Within TASK, MgAl₂Se₄ (Fd3̄m, cubic) is found to have a calculated band gap of 3.23 eV.
Within HSE06 hybrid DFT, LaSn₂Ge₂ (P3̄m1, trigonal) is found to have a calculated band gap of 0.00 eV.
Within WC, Sc₂Co₃Ga (R3̄m, rhombohedral) (under 10 GPa pressure) is found to have a calculated band gap of 0.00 eV.
Within B3LYP, SrMg₂As₂ (P3̄m1, trigonal) (under uniaxial strain of +1.5% in the [0001] direction) is found to have a calculated band gap of 2.57 eV.
Ca₂SiF₈ (C2/m, monoclinic) (fixed Sr₂SiF₈ cell) was studied in HSE06 hybrid DFT, where its calculated band gap equals 8.84 eV.
Sr₂AlVO₆ (Fm3̄m, cubic) was studied in r2SCAN meta-GGA, where its calculated band gap equals 1.53 eV.
Within DD-r2SCANH, Na2TaBiO6 (R3) (+0.8% biaxial strain in the (0001) plane) is found to have a calculated band gap of 3.19 eV.
Cs₂KInCl₆ (R3̄, rhombohedral) was studied in MGGAC, where its calculated band gap equals 5.02 eV.